Computed values

* calcium indium selenide (CaIn2Se4) (R-3m): an optimally tuned hybrid (PBE-based, with a spin-orbit correction) offset of the lowest direct gap above the band gap, calculated with the optimally tuned hybrid 0.00 eV
* barium indium oxide (Ba8In8O19) (Cm): HSE06 with spin-orbit coupling where it matters, at 300 K conduction-band DOS effective mass from HSE06 0.54 m_0
* NiHfBr6 (P-31c): HSE06 hybrid DFT computed band gap 3.7 eV
* Ca2Cu intermetallic (Pnma): optB88-vdW ρ 2.71 g cm⁻³, energy relative to competing phases 0 meV per atom, density of states at the Fermi level 0.74 per eV per atom